Calculated properties

monoclinic molybdenum phosphide (Mo5P3) (P21/m, no. 11)
functional: r²SCAN+rVV10
theoretical density: 8.25 g/cm³
energy relative to competing phases: 195 meV atom⁻¹
cohesive energy per atom: 5.43 eV atom⁻¹
electronic density of states at the Fermi level N(EF): 0.56 per eV per atom

monoclinic ordered Hg0.4Zn0.6Te (C2, no. 5)
functional: r²SCAN+rVV10
theoretical density: 6.72 g/cm³
energy relative to competing phases: 4 meV atom⁻¹
cohesive energy per atom: 2.29 eV atom⁻¹

HgInBiTe (Cmmm)
functional: r²SCAN+rVV10
theoretical density: 7.00 g/cm³
energy relative to competing phases: 197 meV atom⁻¹
cohesive energy per atom: 2.14 eV atom⁻¹
electronic density of states at the Fermi level N(EF): 0.04 per eV per atom

Ag2Fe2ZrO5 (P1)
functional: r²SCAN+U
theoretical density: 6.50 g/cm³
energy relative to competing phases: 102 meV atom⁻¹
electronic density of states at the Fermi level N(EF): 0.11 per eV per atom

cubic Ru-Cr-Ga compound Ru2CrGa (Fm-3m, no. 225)
functional: r²SCAN
theoretical density: 10.15 g/cm³
energy relative to competing phases: -23 meV atom⁻¹
cohesive energy per atom: 4.94 eV atom⁻¹
electronic density of states at the Fermi level N(EF): 1.47 per eV per atom

SrAg2Se2 (I41/amd)
functional: r²SCAN
theoretical density: 5.78 g/cm³
energy relative to competing phases: 38 meV atom⁻¹
cohesive energy per atom: 3.51 eV atom⁻¹

Y2Ru2O7 (Fd-3m)
functional: r²SCAN
theoretical density: 6.25 g/cm³
energy relative to competing phases: -19 meV atom⁻¹
cohesive energy per atom: 6.16 eV atom⁻¹

orthorhombic platinum gold zirconium oxide (PtAu2ZrO5) (Pmn21, no. 31)
functional: r²SCAN
theoretical density: 9.99 g/cm³
energy relative to competing phases: 83 meV atom⁻¹
cohesive energy per atom: 5.00 eV atom⁻¹
electronic density of states at the Fermi level N(EF): 0.17 per eV per atom

triclinic TeSO (P1, no. 1)
functional: r²SCAN+rVV10
theoretical density: 4.35 g/cm³
energy relative to competing phases: 58 meV atom⁻¹
cohesive energy per atom: 3.35 eV atom⁻¹
electronic density of states at the Fermi level N(EF): 0.10 per eV per atom

orthorhombic nickel aluminum antimonide (NiAlSb) (Pmma, no. 51), spin polarization neglected
functional: r²SCAN+rVV10
theoretical density: 6.51 g/cm³
cohesive energy per atom: 4.19 eV atom⁻¹
electronic density of states at the Fermi level N(EF): 0.422 per eV per atom

orthorhombic Ca5CAs2 (Pbam, no. 55)
functional: r²SCAN
theoretical density: 3.13 g/cm³
energy relative to competing phases: 87 meV atom⁻¹
cohesive energy per atom: 3.82 eV atom⁻¹

Ni2WO5 (P-1)
functional: r²SCAN+U
theoretical density: 7.52 g/cm³
energy relative to competing phases: 46 meV atom⁻¹

AgCu3S8 (R-3)
functional: r²SCAN+rVV10
theoretical density: 4.59 g/cm³
energy relative to competing phases: 14 meV atom⁻¹
cohesive energy per atom: 3.52 eV atom⁻¹
electronic density of states at the Fermi level N(EF): 0.49 per eV per atom

monoclinic copper ruthenium oxide (Cu5RuO4) (P2/m, no. 10)
functional: r²SCAN
theoretical density: 6.99 g/cm³
energy relative to competing phases: 139 meV atom⁻¹
cohesive energy per atom: 4.24 eV atom⁻¹
electronic density of states at the Fermi level N(EF): 0.27 per eV per atom

VSbO4Se (P21)
functional: r²SCAN+U+rVV10
theoretical density: 4.30 g/cm³
energy relative to competing phases: 190 meV atom⁻¹
electronic density of states at the Fermi level N(EF): 0.16 per eV per atom

tetragonal strontium magnesium germanide (SrMg2Ge) (P4/nmm, no. 129)
functional: r²SCAN
theoretical density: 3.42 g/cm³
energy relative to competing phases: 14 meV atom⁻¹
cohesive energy per atom: 2.74 eV atom⁻¹
electronic density of states at the Fermi level N(EF): 0.14 per eV per atom

Sr3SnO4 (Cmc21)
functional: r²SCAN
theoretical density: 5.39 g/cm³
energy relative to competing phases: 50 meV atom⁻¹
cohesive energy per atom: 5.09 eV atom⁻¹

trigonal bismuth tin telluride (Bi2SnTe5) (P-3m1, no. 164)
functional: r²SCAN+rVV10
theoretical density: 7.17 g/cm³
energy relative to competing phases: 16 meV atom⁻¹
cohesive energy per atom: 2.86 eV atom⁻¹

LaSi2N3 (P21/c), no spin
functional: r²SCAN
theoretical density: 4.72 g/cm³
cohesive energy per atom: 5.97 eV atom⁻¹

Cr(OH)Cl2·H2O (I41)
functional: r²SCAN+U
theoretical density: 2.10 g/cm³
energy relative to competing phases: 60 meV atom⁻¹

triclinic Na2Cd2OTe2 (P-1, no. 2), spin polarization neglected
functional: r²SCAN
theoretical density: 4.92 g/cm³
cohesive energy per atom: 2.59 eV atom⁻¹

HfWO4 (P-1), no spin
functional: r²SCAN
theoretical density: 10.20 g/cm³
cohesive energy per atom: 7.12 eV atom⁻¹

rhombohedral copper palladium aluminum oxide (Cu4PdAl5O10) (R-3m, no. 166)
functional: r²SCAN
theoretical density: 5.45 g/cm³
energy relative to competing phases: 4 meV atom⁻¹
cohesive energy per atom: 5.58 eV atom⁻¹
electronic density of states at the Fermi level N(EF): 0.02 per eV per atom

Ca3CuFe2O7 (Pmc21)
functional: r²SCAN+U
theoretical density: 4.34 g/cm³
energy relative to competing phases: 57 meV atom⁻¹